First-principles data

compound; space group; functional; vibrational free energy (50 K) [meV/atom]; vibrational free energy (100 K) [meV/atom]; vibrational free energy (200 K) [meV/atom]; vibrational free energy (298 K) [meV/atom]; vibrational free energy (600 K) [meV/atom]; vibrational free energy (1000 K) [meV/atom]
Pt2KSe3; R-3m; r2SCAN+rVV10; 26; 21; -1; -35; -182; -437
AuSr2Sb; Fm-3m; r2SCAN+rVV10; 13; 3; -32; -79; -269; -581
AgGeTeO6; C2/c; r2SCAN meta-GGA; 73; 71; 63; 48; -33; -195
BeHgTe2; I-42d; r2SCAN+rVV10; 31; 24; -1; -37; -189; -450
VSe5; Cmcm; r2SCAN+rVV10; 29; 25; 4; -28; -169; -415
β-zinc diphosphide; P21/c; r2SCAN meta-GGA; 49; 47; 35; 14; -90; -286
Zn6Sr4F19; I23; r2SCAN meta-GGA; 39; 37; 22; -3; -120; -335
GaSrF5; C2/c; r2SCAN meta-GGA; 48; 45; 31; 8; -103; -307